PBE run on GdMgPt in P-62m finished: formation enthalpy = -0.93 eV atom⁻¹
PBEsol+U+V (U and V by linear response) run on Mn₃O₄ in R-3m, No. 166, element: Mn finished: maximum local magnetic moment (PBEsol+U+V) = 4.24 μ_B
r2SCAN run on TiVB₄ in Immm, No. 71 finished: bulk modulus = 277 GPa
r2SCAN run on Sr₃MoO₆ in P2₁/c, No. 14 finished: atomic volume = 14.7 Å^3/atom
r²SCAN+rVV10 run on HfNbSCl₇ in P-1, No. 2 finished: net spin moment = 0.00 μB/atom
r²SCAN+U run on ZnMnFeF₆ in P4₂nm, No. 102 finished: mass density = 4.35 g/cm³, decomposition energy (negative if stable) = 4 meV/atom
r2SCAN run on Na₄BeP₂ in R-3m, No. 166 finished: mass density = 1.66 g/cm³, decomposition energy (negative if stable) = 9 meV/atom, energy of cohesion = 2.64 eV atom⁻¹
r2SCAN run on Rb₂ZrBr₆ in Fm-3m, No. 225 finished: net spin moment = 0.00 μB/atom
r2SCAN run on Eu₄Bi₂O in I4/mmm, No. 139 finished: atomic volume = 29.6 Å^3/atom
r2SCAN run on RbBaAuO₂ in Cmmm, No. 65 finished: formation enthalpy = -1.67 eV atom⁻¹
r2SCAN run on IrPt₂B₂ in R3m, No. 160 finished: atomic volume = 12.0 Å^3/atom
r²SCAN+U fit to orders, Monte Carlo run on CsMn₂F₆ in Imma, No. 74, transition: Curie finished: T_C (energy-mapping method) = 150 K
r2SCAN run on Ba₂SiH in Pmn2₁, No. 31 finished: mass density = 4.29 g/cm³, energy of cohesion = 3.16 eV atom⁻¹
r2SCAN run on KAu4Ga in Cmcm finished: mass density = 11.03 g/cm³, decomposition energy (negative if stable) = 67 meV/atom, energy of cohesion = 3.14 eV atom⁻¹, DOS at the Fermi level = 0.29 per eV per atom
HSEsol run on Tl₃SbS₄ in I-43m, No. 217 finished: calculated minimum direct energy gap = 1.99 eV, mass density = 6.39 g/cm³, decomposition energy (negative if stable) = 30 meV/atom [experimental value: Tl3SbS4 (P1): density 6.45 g/cm³ (X-ray density, X-ray diffraction)]
HSE06 run on RbCuO₂ in Cmcm, No. 63 finished: calculated minimum direct energy gap = 3.43 eV
r²SCAN+U run on FeCrO(PO₄) in C2/c, No. 15 finished: maximum altermagnetic spin splitting = 0.61 eV, average altermagnetic spin splitting = 0.088 eV, E(lowest non-altermagnetic order) − E(lowest altermagnetic order) = 15.3 meV per magnetic atom
an optimally tuned hybrid with spin-orbit coupling run on GeSi₂O₆ in C2, No. 5 finished: calculated bandgap energy = 8.90 eV
r²SCAN+rVV10 run on Ca₃PI₃ in Pm-3m, No. 221 finished: mass density = 3.81 g/cm³, decomposition energy (negative if stable) = 120 meV/atom, energy of cohesion = 3.72 eV atom⁻¹
PBE run on Li₃SiF₇ in R3, No. 146 finished: net spin moment = 0.00 μB/atom
HSE06 run on Li₅O₂F in P3m1, No. 156 finished: calculated bandgap energy = 5.95 eV
HSE06 run on RbBrF₄ in I4/mcm, No. 140 finished: calculated bandgap energy = 5.16 eV
r2SCAN run on Ce₂SbN₂ in I4/mmm, No. 139 finished: formation enthalpy = -1.50 eV atom⁻¹
r²SCAN+rVV10 run on KMg₄As₃ in P4/mmm, No. 123 finished: atomic volume = 25.0 Å^3/atom